| Crystal | Space group | System | Theory | Remark | Result | measured |
|---|---|---|---|---|---|---|
| LaAu | Cmcm | - | SevenNet-0 (machine-learned potential) | - | mean atomic volume 28.2 Å3/atom | - |
| MnP-type platinum monogermanide(001) slab | Pnma, orthorhombic | 12.1 Å film | AM05 | doubtful: it includes the strain energy of another functional's geometry | surface energy γ 1.46 J/m^2 | - |
| Co$_2$LaB$_2$ | I4/mmm, tetragonal | - | PBEsol | - | N(E) within ~0.2 eV of E$_F$ 0.428 states/eV per atom | - |
| WTiN | P3m1, trigonal | - | PET-MAD-S 1.6 (machine-learned potential) | - | mean atomic volume 12.0 Å3/atom | - |
| WC-type niobium(III) nitride | P$\bar{6}$m2, hexagonal | C$_{\mathrm{N}}$ defect, under -0.5% of biaxial strain in the (0001) plane, 12.5% C | PBE | - | unit-cell edge length a 2.945 Å; lattice parameter c 2.884 Å; mean dopant–neighbour distance over the 6 closest atoms 2.226 Å; volume change per atom -0.150 % | - |
| Pb3HfZrTiO9 | P3m1 | - | WC | doubtful: it includes the strain energy of another functional's geometry | enthalpy of formation -2.51 eV per atom | - |
| palladium (Pd) | - | (001) face, 5.9 Å film | r2SCAN+SOC | - | N(E) within ~0.2 eV of E$_F$ 2.039 states/eV per atom | - |
| B20 ruthenium monosilicide | - | Ni$_{\mathrm{Ru}}$ defect, 1 in 32 | PET-OMat-S (machine-learned potential) | - | substitution energy 0.20 eV | - |
| ZnHg$_4$S$_5$(11$\bar{2}$0) slab | R3m, rhombohedral | 8.3 Å film | PBE | - | mean nearest-neighbour (NN) spacing 2.452 Å; film thickness measured between the outermost atomic centers 6.801 Å; minimum distance between any two atoms 2.288 Å | - |
| ReMoS$_4$ | Cm, monoclinic | - | PBE | - | N(E) within ~0.2 eV of E$_F$ 0.436 states/eV per atom | - |
| Li$_2$F | P$\bar{3}$m1, trigonal | C$_{\mathrm{F}}$ defect, 1 in 9 | PBE | - | unit-cell edge length a 2.991 Å; lattice parameter c 5.042 Å; mean dopant–neighbour distance over the 6 closest atoms 2.008 Å; volume change per atom 7.049 % | - |
| PbZnPdRu | P4mm, tetragonal | neutral Pd$_{\mathrm{Zn}}$ defect, 32-atom cell, from the pure elements | r²SCAN | doubtful: it includes the strain energy of another functional's geometry | formation enthalpy 0.77 eV | - |
| Zn$_3$CdMg$_2$Te$_6$ | P3m1, trigonal | - | PBEsol | - | unit-cell edge length a 4.419 Å; lattice parameter c 21.83 Å | - |
| TiZrSi$_2$ | Pmn2$_1$, orthorhombic | Ge$_{\mathrm{Si}}$ defect (next to 2 Si, 4 Ti and 3 Zr), 12.5% Ge | PBEsol | - | N(E) within ~0.4 eV of E$_F$ 0.367 states/eV per atom | - |
| Zn$_2$MgS$_2$Se | P3m1, trigonal | under +1.5% of biaxial strain in the (0001) plane (on the ordered crystal's own axes) | HSE06@PBE | - | theoretical largest spacing between adjacent energy levels near the Fermi level 2.573 eV; theoretical occupied-unoccupied gap 2.573 eV | - |
| GST225 (Ge$_2$Sb$_2$Te$_5$) | Cm, monoclinic | (010) face, 12.0 Å film | LDA | - | electron affinity χ 4.32 eV | - |
| cassiterite (tin(IV) oxide) | - | (001) face, 8.0 Å film | PBE0@PBE | - | theoretical E$_g$ (direct) 2.895 eV | bulk SnO2 (rutile, P42/mnm): band gap = 3.5 eV |
| Sn$_2$Li$_7$(110) slab | Cmmm, orthorhombic | 11.9 Å film | r²SCAN | - | surface energy γ 1.06 J/m^2 | - |
| Zr$_2$S$_2$SeTe | Pm, monoclinic | - | PBE+D3(BJ) | - | wavenumber of the lowest-lying optical phonon at the Brillouin zone centre (negative if imaginary) 75.22 1/cm | - |
| GaInN$_2$ | P3m1, trigonal | neutral v$_{\mathrm{Ga}}$ defect (site 1 of 2), 32-atom cell | PBEsol | - | average outward relaxation of the first-neighbor shell around the defect 0.248 Å; displacement d$_{max}$ of the most displaced host atom 0.264 Å | - |
| alpha-quartz silicon(IV) oxide | P3$_2$21, trigonal | - | PBEsol | - | theoretical VBM–CBM gap 5.74 eV | band gap = 9.0 eV (quartz, approximate) |
| Ta$_4$GaSe$_8$(001) slab | F$\bar{4}$3m, cubic | 15.5 Å film | PBEsol | - | N(E) within ~0.2 eV of E$_F$ 0.373 states/eV per atom | - |
| GaAl3P3As | R3m | (11-20) surface, 9.7 Å film | LDA | - | ionization potential (IP) 5.66 eV | - |
| scandium(III) nitride (ScN) | I4/mmm, tetragonal | neutral H$_{\mathrm{i}}$ defect, under +1.6% of biaxial strain in the (001) plane, 32-atom cell, N-rich | PET-OMat-S (machine-learned potential) | - | formation enthalpy 0.82 eV | - |